First-principles data

With MS1, we obtain for WN2 [Fd-3m] (+1.2% biaxial strain in the (001) plane) a strain-induced change in total energy of 2.269 meV per atom and an average in-plane normal stress (+ tensile, − compressive) of 1.252 GPa. With DFT-PBEsol, we obtain for Cd4S2SeTe [R3m] (-0.75% uniaxial strain along [1-100]) a strain-induced change in total energy of 0.190 meV per atom and a uniaxial tensile stress (negative in compression) of -0.297 GPa. With GFN1-xTB (tight binding), we obtain for Al4As3P [R3m] (+2% biaxial strain in the (0001) plane, other dimensions held) a strain-induced change in total energy of 8.210 meV per atom and an average in-plane normal stress (+ tensile, − compressive) of 2.901 GPa. With DFT-PBEsol, we obtain for NbAs2 [C2/m] (+1.5% biaxial strain in the (100) plane) a strain-induced change in total energy of 6.383 meV per atom and an average in-plane normal stress (+ tensile, − compressive) of 3.737 GPa.